Calculated properties

* barium zinc oxide BaZnO2 [P3_121]: HSE06 calculated band gap 3.98 eV
* ScTi4N6 [Cmcm], (154) surface: r2SCAN surface energy 2.01 J/m²
* hafnium zirconium nitride HfZr2N4 [Cmcm]: r2SCAN formation energy -1.77 eV per atom
* thorium selenide ThSe [I4_1md], (001)-oriented surface: r2SCAN+rVV10 surface energy 1.05 J/m²
* lithium bismuth sulfide LiBi4S7 [C2/m]: r2SCAN+rVV10 shear modulus 20 GPa, Young's modulus 53 GPa
* half-Heusler HfIrBi [F-43m]: r2SCAN net magnetic moment 0.00 μB per atom
* barium strontium germanide Ba3Sr4Ge13 [P2_1/m]: r2SCAN volume 26.9 Å³ per atom
* In2B3N3Se3 [P2]: DD-r2SCANH with spin-orbit coupling excess of the least direct gap over the band gap by DD-r2SCANH 0.00 eV
* w-BN [P63mc]: r2SCAN+rVV10 distance from the holes' edge to the other spin's 0.00 eV, holes' distance to the next band at their edge 0.00 eV
* magnesium ruthenium iodide Mg3RuI8 [P2/m]: HSE06+D3 volume 30.7 Å³ per atom
* barium lanthanum zinc telluride BaLa2ZnTe5 [I4/mcm]: HSE06 net magnetic moment 0.00 μB per atom
* RhAl2 intermetallic [I4/mmm]: r2SCAN volume 14.0 Å³ per atom
* nickel gallium antimonide Ni3GaSb [P-6m2]: r2SCAN shear modulus 70 GPa, Young's modulus 182 GPa
* L12 Pt3Ga, (111)-oriented surface: RPBE adsorption energy of O by RPBE 1.38 eV, adsorption energy of CO by RPBE -1.56 eV, adsorption energy of O less that of CO by RPBE 2.95 eV
* calcite-type FeBO3: r2SCAN density 4.26 g/cm³, energy above competing phases 1 meV/atom, cohesive energy 5.99 eV/atom [measured: density 4.28 g/cm³ (trigonal, 298 K, X-ray density)]
* LiGdH2O [Pnma], (011)-oriented surface: r2SCAN surface energy 0.86 J/m²
* mercury indium oxide HgIn31O48 [P-1]: r2SCAN bulk modulus 167 GPa
* lead tin oxide PbSn3O8 [P-42_1m]: HSE06 calculated least direct gap 1.87 eV, calculated band gap with spin-orbit coupling 1.89 eV
* EuGe16Te31 [P1]: HSEsol calculated band gap 0.93 eV
* Ti7Sn16SeO48 [Cmmm]: HSE06 calculated band gap 2.69 eV
* tantalum cobalt gallium antimonide Ta3Co3GaSb2 [Imm2]: r2SCAN formation energy -0.27 eV per atom
* Be2(BO3)F [Pbca]: r2SCAN bulk modulus 68 GPa
* MnRhPdGa intermetallic [P2_1/m]: r2SCAN volume 14.1 Å³ per atom
* sodium oxide Na2O2 [P-62m]: HSE06 calculated least direct gap 4.46 eV
* MgAl3C2N [P6_3/mmc]: DD-r2SCANH calculated band gap 3.45 eV
* MgZnO2 [Pmc21]: DD-r2SCANH with spin-orbit coupling calculated band gap 5.37 eV [measured: Mg0.5Zn0.5O (alloy): band gap 4.5 eV (film)]
* sodium scandium hafnium nitride NaSc6Hf2N9 [R3m], (11-20)-oriented surface: r2SCAN surface energy 2.75 J/m²
* Ge2(SO3)(SeO3)3 [R-3], (02-21)-oriented surface: r2SCAN+rVV10 ionization potential 8.20 eV
* scandium titanium antimonide ScTiSb [P4/nmm]: r2SCAN+rVV10 calculated band gap 0.00 eV
* K3Na9BiNb3O16 [R3m], (02-21)-oriented surface: r2SCAN (remark: may be polar) surface energy 0.40 J/m²
* Fe4SiSb2 [I4/mcm]: r2SCAN volume 15.3 Å³ per atom
* ordered Ba0.25Sr0.75Te0.5Se0.5 [P4/nmm]: r2SCAN+rVV10 density 4.80 g/cm³, cohesive energy 4.51 eV/atom